DFT results

Calculations on Ni substituting for Ru in Sc4RuPd3 (space group P4/mmm) (1 in 4) with MACE-MPA-0 (machine-learned potential) yield a ΔE_sub of 0.37 eV.
With DFT (PBEsol), we obtain for Al-site Pb (Pb(Al)) in tetragonal NiAl₂O₄ (space group I4₁/amd, #141) (1 in 8) a ΔE_sub of 7.07 eV.
With DFT (PBEsol), we obtain for P substituting for Zn in ZnGeO3 (space group Pnma) (1 in 8) a ΔE_sub of 2.60 eV.
Calculations on S-site O (O(S)) (site 1 of 2) in trigonal Zr₄S₂Se₅Te (space group P3m1, #156) (1 in 6) with DFT (PBEsol) (remark: doubtful: it includes the strain energy of another functional's geometry) yield a ΔE_sub of -2.26 eV.
Calculations on Ta-site Nb (Nb(Ta)) in cubic TaFeCo₄ (space group F4̄3m, #216) (1 in 4) with r2SCAN meta-GGA yield a ΔE_sub of 0.13 eV.
Calculations on Sb-site Pb (Pb(Sb)) (7-fold site) in monoclinic Ba₅Sb₄ (space group P2₁/c, #14) (1 in 16) with DFT (PBEsol) yield a ΔE_sub of 1.79 eV.
With DFT (PBEsol), we obtain for P substituting for Se (next to 1 Cd, 1 Mg and 2 Zn) in MgCdZn2Se4 (space group Cm) (1 in 16) (remark: doubtful: it relaxed to a cell whose proportions differ from the given one's by over 8%) a ΔE_sub of 2.20 eV.
With mBEEF, we obtain for Ti-site Mo (Mo(Ti)) (site 2 of 4) in monoclinic Ti₇CuAl₆ (space group P2/m, #10) (1 in 14) (remark: doubtful: it includes the strain energy of another functional's geometry) a ΔE_sub of 0.34 eV.